Computed values

C15 TaCr2 by DFT-r2SCAN => rms displacement along one axis at 0 K (Ta) 0.028 Å, rms displacement along one axis at 0 K (Cr) 0.038 Å
monoclinic Er2OS2 (No. 14) by DFT-r2SCAN => rms displacement along one axis at 0 K (Er) 0.032 Å, rms displacement along one axis at 0 K (O) 0.052 Å, rms displacement along one axis at 0 K (S) 0.050 Å
face-centered cubic Au by DFT-r2SCAN => rms displacement along one axis at 0 K (Au) 0.036 Å
triclinic V7S8 (No. 2) by DFT-r2SCAN => rms displacement along one axis at 0 K (V) 0.043 Å, rms displacement along one axis at 0 K (S) 0.046 Å
PbTiO3 (R-3) by r2SCAN+rVV10 => rms displacement along one axis at 0 K (Pb) 0.034 Å, rms displacement along one axis at 0 K (Ti) 0.044 Å, rms displacement along one axis at 0 K (O) 0.059 Å
orthorhombic Ba(OH)Cl (No. 62) by DFT-r2SCAN => rms displacement along one axis at 0 K (Ba) 0.041 Å, rms displacement along one axis at 0 K (O) 0.070 Å, rms displacement along one axis at 0 K (H) 0.142 Å, rms displacement along one axis at 0 K (Cl) 0.062 Å
monoclinic Pb2UTeO8 (No. 14) by DFT-r2SCAN => rms displacement along one axis at 0 K (Pb) 0.036 Å, rms displacement along one axis at 0 K (U) 0.026 Å, rms displacement along one axis at 0 K (Te) 0.029 Å, rms displacement along one axis at 0 K (O) 0.060 Å
Pt5AgSi (P4/mmm) by DFT-r2SCAN => rms displacement along one axis at 0 K (Pt) 0.031 Å, rms displacement along one axis at 0 K (Ag) 0.035 Å, rms displacement along one axis at 0 K (Si) 0.046 Å
rhombohedral ZrNb(PO4)3 (No. 161) by DFT-r2SCAN => rms displacement along one axis at 0 K (Zr) 0.034 Å, rms displacement along one axis at 0 K (Nb) 0.032 Å, rms displacement along one axis at 0 K (P) 0.040 Å, rms displacement along one axis at 0 K (O) 0.064 Å
half-Heusler TiPtGe by DFT-r2SCAN => rms displacement along one axis at 0 K (Ti) 0.039 Å, rms displacement along one axis at 0 K (Pt) 0.028 Å, rms displacement along one axis at 0 K (Ge) 0.037 Å
tetragonal Mg2Pt (No. 140) by DFT-r2SCAN => rms displacement along one axis at 0 K (Mg) 0.059 Å, rms displacement along one axis at 0 K (Pt) 0.032 Å
tetragonal CaHI (No. 129) by r2SCAN+rVV10 => rms displacement along one axis at 0 K (Ca) 0.054 Å, rms displacement along one axis at 0 K (H) 0.139 Å, rms displacement along one axis at 0 K (I) 0.044 Å
orthorhombic ZnBeTe2 (No. 31) by r2SCAN+rVV10 => rms displacement along one axis at 0 K (Zn) 0.048 Å, rms displacement along one axis at 0 K (Be) 0.071 Å, rms displacement along one axis at 0 K (Te) 0.038 Å
CoGeF6 (R-3) by r2SCAN+U => rms displacement along one axis at 0 K (Co) 0.042 Å, rms displacement along one axis at 0 K (Ge) 0.036 Å, rms displacement along one axis at 0 K (F) 0.062 Å
rhombohedral CaSc(BO3)2 (No. 148) by DFT-r2SCAN => rms displacement along one axis at 0 K (Ca) 0.052 Å, rms displacement along one axis at 0 K (Sc) 0.049 Å, rms displacement along one axis at 0 K (B) 0.057 Å, rms displacement along one axis at 0 K (O) 0.062 Å
Li4NCl (R-3m) by DFT-r2SCAN => rms displacement along one axis at 0 K (Li) 0.089 Å, rms displacement along one axis at 0 K (N) 0.061 Å, rms displacement along one axis at 0 K (Cl) 0.060 Å